HSE06 (partly with r²SCAN force constants) + T-matrix and Boltzmann transport predicts that the Ti_Ga defect in IGZO (space group R3m) (ordered structure, charge state +1, phonon-carrier scattering neglected, directionally averaged) (remark: the same calculation in r2SCAN missed its lab check on dopants that give free carriers; the defect's scattering is probably a little low; the real, disordered material conducts heat much less well) has a critical defect concentration for a 10% drop in κL at 300 K of 4e+20 cm⁻³.